Calculated properties

P2Pd7Zn in I4/mmm; r2SCAN meta-GGA; absorption cross section per particle volume (C_abs/V) for a small sphere immersed in water, 400 to 700 nm 18 μm²/μm³; absorption cross section per particle volume (C_abs/V) for a small sphere immersed in water, 700 to 1350 nm 4.8 μm²/μm³
FePd2Pt in P4/mmm; r2SCAN meta-GGA; absorption cross section per particle volume (C_abs/V) for a small sphere immersed in water, 400 to 700 nm 13 μm²/μm³; absorption cross section per particle volume (C_abs/V) for a small sphere immersed in water, 700 to 1350 nm 3.2 μm²/μm³
Ag4Ca2La in Immm; r2SCAN meta-GGA; absorption cross section per particle volume (C_abs/V) for a small sphere immersed in water, 400 to 700 nm 42 μm²/μm³; absorption cross section per particle volume (C_abs/V) for a small sphere immersed in water, 700 to 1350 nm 4.7 μm²/μm³
GaGeMo in Fdd2; r2SCAN meta-GGA; absorption cross section per particle volume (C_abs/V) for a small sphere immersed in water, 400 to 700 nm 9.1 μm²/μm³; absorption cross section per particle volume (C_abs/V) for a small sphere immersed in water, 700 to 1350 nm 2.2 μm²/μm³